First-principles data

| formula | system | theory | remark | infrared intensity (per cell, field normal to the surface) [km/mol] |
|---|---|---|---|---|
| OH-terminated α-cristobalite SiO2(101) with 4.9 single Si-OH groups per nm² | band of the Si-O stretch of O bonded to Mo and Si (mixed with the Si-O stretch of OH bonded to Si; Mo-O stretch of O bonded to Mo and Si; one mode per cell) at the reacting site after the step O-MoCl4* + N2H4 → O-MoCl3(NHNH2)* + HCl (earlier: MoCl5 binds at O-H and loses Cl as HCl), simulation cell of 1.6 nm² | rev-vdW-DF2 | not checked against measurements; the product may have lower forms | 140 |